DFT results

1. clean Ru(0001), H2O adsorbed on a full inhibitor layer of 2,2,6,6-tetramethyl-3,5-heptanedione (enol) (bound by Hthd → C11H19O2* + ½ H2; 1.9 per nm²), 1.57 nm² cell: r²SCAN+rVV10 (remark: this method missed its lab check on layers' densities and losses; the reference surface relaxed to a lower form) adsorption energy of the intact molecule, negative when bound -1.38 eV
2. clean W(110), reaction Hf(MeCp)2Me2 → C14H19Hf* + H* (by C-H scission; Hf(MeCp)2Me2 = dimethylbis(methylcyclopentadienyl)hafnium) at a full inhibitor layer of butanethiol (bound by BuSH → C4H9S* + ½ H2; 6.1 per nm²), 1.48 nm² cell: optB88-vdW//r²SCAN+rVV10 (remark: not checked against measurements; from a constrained structure, not a true saddle; the inhibitors move aside, over an unknown barrier) saddle-point energy relative to the isolated reactants 6.66 eV, activation barrier from the adsorbed state 7.35 eV, TS energy on the inhibited surface relative to that on the uninhibited surface, each at its best site 8.32 eV
3. amorphous MoO3 with 4.1 OH per nm² (a model of molybdenum's native oxide), carrying the product of O-H* + MoO2(acac)2 → O-MoO2(acac)* + Hacac, reaction MoO2(acac)* + H2 → MoHO(OH)(acac)*, 1.46 nm² cell: optB88-vdW//r²SCAN+rVV10 (remark: not checked against measurements; one patch of a glass that a learned potential made; the precursor's own reaction is doubtful) saddle-point energy relative to the isolated reactants 1.76 eV, reaction energy before product desorption, relative to the separated reactants 0.69 eV
4. hydroxylated monoclinic HfO2(-111), with 2.3 terminal OH and 2.3 bridging OH per nm², Mo(CO)6 adsorbed, 1.31 nm² cell: r²SCAN+rVV10 (remark: not checked against measurements) adsorption energy of the intact molecule, negative when bound -0.94 eV
5. clean Cu(111), tricarbonyl(trimethylenemethane)ruthenium adsorbed on a full inhibitor layer of 1-hexene (bound by BuCHCH2 → C6H11* + ½ H2; 2.7 per nm²), 1.48 nm² cell, gas at 10 Pa: transition-state theory on r²SCAN+rVV10 (remark: not checked against measurements; with estimated vibrations) log10 of the equilibrium fractional coverage by the intact molecule at 250 °C, ignoring reactions -7.2
6. amorphous SiO2 with 4.1 OH/nm², reaction O-H* + Hf(NMe2)4 → O-Hf(NMe2)3* + HNMe2 (Hf(NMe2)4 = tetrakis(dimethylamido)hafnium) at a full inhibitor layer of (dimethylamino)dimethyl(octyl)silane (bound by SiMe2(nOct)(NMe2) + H* → SiC10H23* + C2H7N; 2.8 per nm²), less one molecule per cell,, 1.45 nm² cell: rev-vdW-DF2//r²SCAN+rVV10 (remark: not checked against measurements; one patch of a glass that a learned potential made; the reference layer relaxed to a lower form; the slab has a lower form) saddle-point energy relative to the isolated reactants 0.02 eV, activation barrier from the adsorbed state 0.77 eV, reaction energy before product desorption, relative to the separated reactants -1.00 eV, reaction energy including product desorption, relative to the separated reactants -0.66 eV
7. bare Co(0001), reaction C2H5O* + H2O → EtOH + OH* at a full inhibitor layer of ethanol (bound by EtOH → C2H5O* + ½ H2; 5.4 per nm²), 1.47 nm² cell, gas at 10 Pa: transition-state theory on rev-vdW-DF2//r²SCAN+rVV10 (remark: r2SCAN+rVV10 missed its lab check on layers' densities and losses; the top comes before the co-reactant splits) decadic logarithm of the reverse reaction rate constant, k in s⁻¹, at 250 °C 11.8, log10 of the reactive sticking probability at 250 °C -6.9
8. bare TiN(100) surface, reaction Mo(cht)(CO)3 → C10H7MoO3* + H* (by C-H scission, on the surface's metal atoms; Mo(cht)(CO)3 = tricarbonyl(cycloheptatriene)molybdenum) at a full inhibitor layer of pyridine (bound by pyridine → C5H4N* + ½ H2; 4.5 per nm²), 1.78 nm² cell: optB88-vdW//r²SCAN+rVV10 (remark: not checked against measurements; other bonds change too) reaction energy before product desorption, relative to the separated reactants 0.92 eV
9. CoSi2(111) terminating in a Si-Co-Si sandwich layer, without adsorbates, reaction [C6H6N]* + MoCl5 → Cl* + [C6H6N]MoCl4 at a full inhibitor layer of aniline (bound by aniline → C6H6N* + H*; 3.6 per nm²), 1.10 nm² cell: optB88-vdW//r²SCAN+rVV10 (remark: not checked against measurements; an unconfirmed saddle; the adsorbed precursor is ionized, so this holds only at about one per cell) activation barrier from the adsorbed state 1.80 eV
10. amorphous Si3N4 with 4.3 F and 4.3 NH per nm², reaction N-H* + Mo(PhEt)2 → N-Mo(PhEt)(PhEt·H)* (Mo(PhEt)2 = bis(ethylbenzene)molybdenum), 1.16 nm² cell, gas at 10 Pa: transition-state theory on rev-vdW-DF2//r²SCAN+rVV10 (remark: this method missed its lab check on sticking probabilities; a lower path may exist; crowded by its periodic images; its edge-sharing tetrahedra may be unusually reactive; one patch of a glass that a learned potential made; the slab has a lower form; with estimated vibrations) base-10 logarithm of the unimolecular rate constant from the adsorbed state in s⁻¹ at 250 °C -8.2
11. native oxide of Co metal (wurtzite CoO(0001) model, 5.7 bridging OH groups per nm²), reaction O-H* + Ru(tmm)(CO)3 → O-Ru(CO)3(tmm·H)* (Ru(tmm)(CO)3 = tricarbonyl(trimethylenemethane)ruthenium) at a full inhibitor layer of (dimethylamino)trimethylsilane (bound by SiMe3(NMe2) + H* → SiC3H9* + C2H7N; 2.8 per nm²), 1.40 nm² cell, gas at 10 Pa: transition-state theory on optB88-vdW//r²SCAN+rVV10 (remark: not checked against measurements; from a constrained structure, not a true saddle; this method nearly closes the oxide's gap; with estimated vibrations) base-10 logarithm of the unimolecular rate constant from the adsorbed state in s⁻¹ at 250 °C -33.1
12. (0001)-oriented 4H-SiC whose topmost Si atoms each carry one chemisorbed H, reaction Si-H* + Ru(PhEt)(Et-chd) → Si-Ru(Et-chd)(PhEt·H)* (Ru(PhEt)(Et-chd) = (1-ethyl-1,4-cyclohexadiene)(ethylbenzene)ruthenium), 0.98 nm² cell: r²SCAN+rVV10 (remark: this method missed its lab check on barriers; a higher saddle may lie on the way; a lower path may exist; on the hexagonally stacked one of this polytype's two terraces) saddle-point energy relative to the isolated reactants 1.77 eV
13. amorphous Al2O3 with 7.2 OH/nm², reaction O-H* + MoCl5 → O-MoCl4* + HCl at a full inhibitor layer of benzoic acid (bound by PhCOOH + OH* → C7H5O2* + H2O; 4.5 per nm²), 1.11 nm² cell, gas at 10 Pa: transition-state theory on HSE06-D3(BJ)//r²SCAN+rVV10 (remark: not checked against measurements; from a constrained structure, not a true saddle; its electronic state is in doubt; one patch of a glass that a learned potential made; the final products' energy is unknown; the slab has a lower form; with estimated vibrations) log10 of the site-normalised net rate (s⁻¹) at 250 °C, parallel reactions not considered -43.0, log10 of the site-normalised net rate (s⁻¹) at 400 °C, parallel reactions not considered -34.0, log10 of the site-normalised net rate (s⁻¹) at 550 °C, parallel reactions not considered -28.2
14. GaN(0001) with every outermost Ga atom capped, 75% by OH and 25% by H2O, tricarbonyl(trimethylenemethane)ruthenium adsorbed, 1.05 nm² cell: rev-vdW-DF2//r²SCAN+rVV10 (remark: not checked against measurements; the polar slab has an unscreened field; the slab has a lower form) adsorption energy of the intact molecule, negative when bound -0.42 eV
15. native oxide of tungsten, modeled as amorphous WO3 with 4.1 OH per nm², reaction O-[C5H13O2Si]* + HfCl4 → O-HfCl3* + [C5H13O2Si]Cl at a full inhibitor layer of trimethoxy(propyl)silane (bound by Si(nPr)(OMe)3 + H* → SiC5H13O2* + CH4O; 2.0 per nm²), less one molecule per cell,, 1.46 nm² cell: r²SCAN+rVV10 (remark: not checked against measurements; one patch of a glass that a learned potential made; the by-product is still bonded) reaction energy from separated reactants to an intermediate with the byproduct still bound 0.68 eV
16. Si0.5Ge0.5(100) with OH on the Si end and H on the Ge end of each dimer, placed on alternate sides of the row, reaction O-H* + MoF6 → O-MoF5* + HF, 1.22 nm² cell: HSE06-D3(BJ)//r²SCAN+rVV10 (remark: r2SCAN+rVV10 missed its lab check on barriers; an electron probably moves on adsorption; its electronic state is in doubt; one random arrangement of the alloy) activation barrier from the adsorbed state 0.69 eV
17. hydroxyl-covered wurtzite ZnO(0001) (bridging OH coverage 5.6 nm⁻²), reaction [C6H6N]* + HfCl4 → Cl* + [C6H6N]HfCl3 at a full inhibitor layer of aniline (bound by aniline + OH* → C6H6N* + H2O; 4.9 per nm²), less one molecule per cell,, 1.44 nm² cell: r²SCAN+rVV10 (remark: not checked against measurements; in the adsorbed product the ligand only bridges to the surface; the polar slab has an unscreened field) reaction energy before product desorption, relative to the separated reactants -0.23 eV
18. amorphous Ta2O5 with 4.7 OH per nm², carrying the product of O-H* + Mo(NtBu)2(NMe2)2 → O-Mo(NtBu)2(NMe2)* + HNMe2, H2 adsorbed, 1.27 nm² cell: transition-state theory on r²SCAN+rVV10 (remark: not checked against measurements; one patch of a glass that a learned potential made; the reference surface relaxed to a lower form; the slab has a lower form) log10 of the molecular desorption rate constant in s⁻¹ at 350 °C 13.0, log10 of the molecular desorption rate constant in s⁻¹ at 450 °C 12.9
19. clean Mo(110), reaction Si(NCO)4 → Si(NCO)3* + NCO* at a full inhibitor layer of butanethiol (bound by BuSH → C4H9S* + ½ H2; 5.9 per nm²), less one molecule per cell,, 1.54 nm² cell, gas at 10 Pa: transition-state theory on rev-vdW-DF2//r²SCAN+rVV10 (remark: not checked against measurements; from a constrained structure, not a true saddle; the inhibitors move aside, over an unknown barrier; the top may be a constrained point on the way into the layer; with estimated vibrations) Arrhenius activation energy referenced to the adsorbed state at 250 °C 1.44 eV, base-10 logarithm of the unimolecular rate constant from the adsorbed state in s⁻¹ at 250 °C -1.8, decadic logarithm of the reverse reaction rate constant, k in s⁻¹, at 250 °C -0.7, log10 of the forward rate per site in s⁻¹ at 250 °C, ignoring the reverse reaction -12.0
20. bare TaN(100) (cubic, distorted), reaction MoCl5 → MoCl4* + Cl* at a full inhibitor layer of 3-hexyne (bound by hexyne → C6H9* + ½ H2; 3.2 per nm²), 1.54 nm² cell: rev-vdW-DF2//r²SCAN+rVV10 (remark: not checked against measurements; its electronic state is in doubt; the ideal slab's distortion is peculiar to this cell; the inhibitors move aside, over an unknown barrier) reaction energy before product desorption, relative to the separated reactants 0.45 eV
21. hydroxylated monoclinic ZrO2(-111), with 4.5 bridging OH per nm², carrying the product of O-H* + Ru(cymene)(chd) → O-Ru(cymene)(chd·H)*, reaction Ru(cymene)(chd·H)* + H2 → Ru(chd·H)(H2)* + cymene (with the co-reactant's H-H bond parted), 1.33 nm² cell: r²SCAN+rVV10 (remark: the saddle covers only part of the step) Bader charge of the reacting Ru atom at the transition state 0.92 e
22. Si(100)-(2×1) surface with one NH2 and one H per dimer and all NH2 groups aligned on one side of the row, reaction Si-H* + HfCp(NMe2)3 → Si-Hf(C5H5)(NMe2)2* + HNMe2 (HfCp(NMe2)3 = (cyclopentadienyl)tris(dimethylamido)hafnium), 1.18 nm² cell: optB88-vdW//r²SCAN+rVV10 (remark: r2SCAN+rVV10 missed its lab check on barriers; a lower path may exist) activation barrier from the adsorbed state 0.91 eV, saddle-point energy relative to the isolated reactants -0.02 eV
23. bare Pt(111) versus amorphous SiO2 with 4.1 OH per nm², initial uptake of methoxo(methyl)bis(methylcyclopentadienyl)hafnium with no inhibitor, precursor at 10 Pa: transition-state theory on rev-vdW-DF2//r²SCAN+rVV10 (no better than guessing on published processes) (remark: this method missed its lab check on sticking probabilities; first steps on ideal surfaces, not a film's selectivity; one patch of a glass that a learned potential made; the reference surface relaxed to a lower form; the slab has a lower form; this approach missed its lab check on selectivity; uptake on Pt(111) may be too high) log10 of the ratio of the uptake rate on Pt(111) to that on SiO2 at 150 °C 0.1, log10 of the ratio of the uptake rate on Pt(111) to that on SiO2 at 250 °C 0.9, log10 of the ratio of the uptake rate on Pt(111) to that on SiO2 at 350 °C 1.9
24. amorphous InGaZnO4 with 6.9 OH/nm², bis(ethylbenzene)molybdenum adsorbed, 1.16 nm² cell, gas at 10 Pa: transition-state theory on rev-vdW-DF2//r²SCAN+rVV10 (remark: not checked against measurements; an electron probably moves on adsorption; one patch of a glass that a learned potential made; the slab has a lower form) log10 of the equilibrium fractional coverage by the intact molecule at 250 °C, ignoring reactions -3.3